[r2SCAN meta-GGA] BaIrZn2Ge (space group P4/mmm, #123): interband ε2 (0.5 eV) = 1.4, interband ε2 (0.75 eV) = 3.8, interband ε2 (1 eV) = 9.4, interband ε2 (1.25 eV) = 10, interband ε2 (1.5 eV) = 10, interband ε2 (2 eV) = 9.9
[r2SCAN meta-GGA] Nb15Rh (space group Pm-3m, #221): interband ε2 (3 eV) = 17, interband ε2 (5 eV) = 17
[r2SCAN meta-GGA] ScAg2Ga2 (space group R-3m, #166): interband ε2 (3 eV) = 15, interband ε2 (5 eV) = 6.4
[r2SCAN meta-GGA] Zr2RhAu (space group P4/mmm, #123): interband ε2 (3 eV) = 8.5, interband ε2 (5 eV) = 11
[r2SCAN+rVV10] BiScSe2 (space group R-3m, #166): interband ε2 (3 eV) = 13, interband ε2 (5 eV) = 6.9
[r2SCAN meta-GGA] BaPd2GeAs (space group I4/mmm, #139): interband ε2 (0.5 eV) = 44, interband ε2 (0.75 eV) = 31, interband ε2 (1 eV) = 29, interband ε2 (1.25 eV) = 19, interband ε2 (1.5 eV) = 13, interband ε2 (2 eV) = 10
[r2SCAN meta-GGA] Y2PdAu3Ga4 (space group P-4m2, #115): interband ε2 (3 eV) = 10, interband ε2 (5 eV) = 6.4
[r2SCAN meta-GGA] Mg6AuBi2 (space group P-62m, #189): interband ε2 (3 eV) = 18, interband ε2 (5 eV) = 4.6
[r2SCAN meta-GGA] Ag2AuIn (space group I-4m2, #119): interband ε2 (3 eV) = 7.5, interband ε2 (5 eV) = 3.5
[r2SCAN meta-GGA] Zr4AlGe (space group P4/mcc): interband ε2 (0.5 eV) = 56, interband ε2 (0.75 eV) = 38, interband ε2 (1 eV) = 32, interband ε2 (1.25 eV) = 24, interband ε2 (1.5 eV) = 19, interband ε2 (2 eV) = 18
[r2SCAN meta-GGA] Zr2Rh3Si4 (space group Cmce, #64): interband ε2 (3 eV) = 11, interband ε2 (5 eV) = 11
[r2SCAN meta-GGA] Ti3Ru2 (space group P4/mmm, #123): interband ε2 (0.5 eV) = 61, interband ε2 (0.75 eV) = 37, interband ε2 (1 eV) = 32, interband ε2 (1.25 eV) = 25, interband ε2 (1.5 eV) = 21, interband ε2 (2 eV) = 34
[r2SCAN+rVV10] InNbTe2 (space group P-6m2, #187): interband ε2 (3 eV) = 10, interband ε2 (5 eV) = 11
[r2SCAN meta-GGA] PdAg3 (space group Pm-3m, #221): interband ε2 (3 eV) = 8.5, interband ε2 (5 eV) = 3.7
[r2SCAN meta-GGA] Rh9Ir2Pt (space group P4/mmm, #123): interband ε2 (0.5 eV) = 158, interband ε2 (0.75 eV) = 78, interband ε2 (1 eV) = 59, interband ε2 (1.25 eV) = 52, interband ε2 (1.5 eV) = 47, interband ε2 (2 eV) = 32
[r2SCAN meta-GGA] Sr2Pt4AlGe3 (space group P-4m2, #115): interband ε2 (3 eV) = 6.8, interband ε2 (5 eV) = 5.6
[r2SCAN meta-GGA] PdSe (space group P6_3/mmc, #194): interband ε2 (0.5 eV) = 164, interband ε2 (0.75 eV) = 58, interband ε2 (1 eV) = 35, interband ε2 (1.25 eV) = 20, interband ε2 (1.5 eV) = 16, interband ε2 (2 eV) = 11
[r2SCAN meta-GGA] ScAl3 (space group P6_3/mmc, #194): interband ε2 (0.5 eV) = 32, interband ε2 (0.75 eV) = 50, interband ε2 (1 eV) = 33, interband ε2 (1.25 eV) = 30, interband ε2 (1.5 eV) = 30, interband ε2 (2 eV) = 28
[r2SCAN meta-GGA] Sc2ZrCuO (space group P4/mmm, #123): interband ε2 (0.5 eV) = 18, interband ε2 (0.75 eV) = 25, interband ε2 (1 eV) = 28, interband ε2 (1.25 eV) = 23, interband ε2 (1.5 eV) = 20, interband ε2 (2 eV) = 17
[r2SCAN meta-GGA] Mg4AuGa (space group P4/mmm): interband ε2 (3 eV) = 12, interband ε2 (5 eV) = 2.8
[r2SCAN meta-GGA] Ni5AgZn6 (space group Cmmm, #65): interband ε2 (3 eV) = 8.1, interband ε2 (5 eV) = 6.1
[r2SCAN meta-GGA] Zr2AlC MAX phase (space group P6_3/mmc, #194): interband ε2 (3 eV) = 14, interband ε2 (5 eV) = 10
[r2SCAN meta-GGA] BaRh5Sb2 (space group Immm, #71): interband ε2 (3 eV) = 10, interband ε2 (5 eV) = 5.1
[r2SCAN meta-GGA] Hf2Pt3Cu (space group P4mm, #99): interband ε2 (0.5 eV) = 23, interband ε2 (0.75 eV) = 14, interband ε2 (1 eV) = 16, interband ε2 (1.25 eV) = 21, interband ε2 (1.5 eV) = 9.7, interband ε2 (2 eV) = 7.2
[r2SCAN+rVV10] La8P3NSe4 (space group R-3m, #166): interband ε2 (3 eV) = 4.7, interband ε2 (5 eV) = 7.2
[r2SCAN meta-GGA] LaHfTaIr2 (space group I-4m2, #119): interband ε2 (0.5 eV) = 33, interband ε2 (0.75 eV) = 28, interband ε2 (1 eV) = 23, interband ε2 (1.25 eV) = 22, interband ε2 (1.5 eV) = 21, interband ε2 (2 eV) = 21
[r2SCAN meta-GGA] VRh (space group P4/mmm, #123): interband ε2 (3 eV) = 24, interband ε2 (5 eV) = 9.7
[r2SCAN meta-GGA] Zr2NbIr (space group P4/mmm, #123): interband ε2 (0.5 eV) = 88, interband ε2 (0.75 eV) = 61, interband ε2 (1 eV) = 43, interband ε2 (1.25 eV) = 36, interband ε2 (1.5 eV) = 32, interband ε2 (2 eV) = 24
[r2SCAN+rVV10] Bi (space group Pmmn, #59): interband ε2 (0.5 eV) = 107, interband ε2 (0.75 eV) = 73, interband ε2 (1 eV) = 64, interband ε2 (1.25 eV) = 62, interband ε2 (1.5 eV) = 55, interband ε2 (2 eV) = 27
[r2SCAN meta-GGA] TiV3Ga2C2 (space group P3m1, #156): interband ε2 (3 eV) = 17, interband ε2 (5 eV) = 14
[r2SCAN meta-GGA] Ca3Ni4Zn4 (space group I-43m, #217): interband ε2 (0.5 eV) = 87, interband ε2 (0.75 eV) = 41, interband ε2 (1 eV) = 43, interband ε2 (1.25 eV) = 29, interband ε2 (1.5 eV) = 19, interband ε2 (2 eV) = 11
[r2SCAN meta-GGA] ScMg2Rh2 (space group Cmmm, #65): interband ε2 (0.5 eV) = 33, interband ε2 (0.75 eV) = 45, interband ε2 (1 eV) = 46, interband ε2 (1.25 eV) = 35, interband ε2 (1.5 eV) = 23, interband ε2 (2 eV) = 12